{"formula": "BiSbS3", "sg": "R3m", "xc": "PET-MAD-S 1.6+D3(BJ) (machine-learned potential)", "lowest ω_opt(Γ) (< 0 if imaginary) [1/cm]": 45.72}
{"formula": "In4PAs2Sb", "sg": "Cm", "xc": "PET-OMat-S (machine-learned potential)", "lowest ω_opt(Γ) (< 0 if imaginary) [1/cm]": 37.07}
{"formula": "Hf2SnGeO8", "sg": "Cmm2", "xc": "MACE-MPA-0 (machine-learned potential)", "lowest ω_opt(Γ) (< 0 if imaginary) [1/cm]": 104.6}
{"formula": "CuAu-ordered Ga2PAs", "sg": "P-4m2", "case": "-3% biaxial strain in the (001) plane, other dimensions held", "xc": "SevenNet-0 (machine-learned potential)", "lowest ω_opt(Γ) (< 0 if imaginary) [1/cm]": 96.48}
{"formula": "SiGe", "sg": "P-6m2", "xc": "GFN1-xTB (tight binding)", "lowest ω_opt(Γ) (< 0 if imaginary) [1/cm]": 47.78}
{"formula": "PbSi9", "sg": "I-4", "xc": "GFN1-xTB (tight binding)", "lowest ω_opt(Γ) (< 0 if imaginary) [1/cm]": 77.53}
{"formula": "LaTeCl", "sg": "P4/nmm", "case": "uniaxial ε_[110] = -3.6%, ε_⊥ = 0", "xc": "PET-OMat-S (machine-learned potential)", "lowest ω_opt(Γ) (< 0 if imaginary) [1/cm]": 58.75}
{"formula": "SnGeSe2", "sg": "Pmn21", "case": "lattice fixed to that of SnGeS2", "xc": "rVV10", "lowest ω_opt(Γ) (< 0 if imaginary) [1/cm]": 38.27}
{"formula": "Lu3NbO7", "sg": "Cmcm", "xc": "MACE-MPA-0+D3(BJ) (machine-learned potential)", "lowest ω_opt(Γ) (< 0 if imaginary) [1/cm]": -95.43}
{"formula": "GaAs", "case": "+1% (110) biaxial strain", "xc": "PBEsol", "lowest ω_opt(Γ) (< 0 if imaginary) [1/cm]": 255.9}
{"formula": "wurtzite AlSb", "case": "-0.75% (0001) biaxial strain", "xc": "PBEsol", "lowest ω_opt(Γ) (< 0 if imaginary) [1/cm]": 43.49}
{"formula": "GaAlAsSb", "sg": "P3m1", "case": "-1.5% (0001) biaxial strain", "xc": "PET-MAD-S 1.6 (machine-learned potential)", "lowest ω_opt(Γ) (< 0 if imaginary) [1/cm]": 57.73}
{"formula": "LaYO3", "sg": "P-3m1", "case": "+1% biaxial strain in the (10-10) plane", "xc": "MACE-MPA-0 (machine-learned potential)", "lowest ω_opt(Γ) (< 0 if imaginary) [1/cm]": 65.79}
{"formula": "Mg2Zn3O5", "sg": "Imm2", "xc": "rigid-ion Morse (force field)", "lowest ω_opt(Γ) (< 0 if imaginary) [1/cm]": 79.46}
{"formula": "Cd3SSe2", "sg": "I-4m2", "xc": "PBEsol", "lowest ω_opt(Γ) (< 0 if imaginary) [1/cm]": 39.68}
{"formula": "NiV2", "sg": "Fm-3m", "xc": "MACE-MPA-0 (machine-learned potential)", "lowest ω_opt(Γ) (< 0 if imaginary) [1/cm]": 172.9}